Within WC, Cs4Mg2Pb2As3P (Fmm2) (remark: doubtful: it includes the strain energy of another functional's geometry) is found to have a ΔE_mix vs. P-4m2 Cs2MgPbP2 and P-4m2 Cs2MgPbAs2 of 1.471 meV per atom.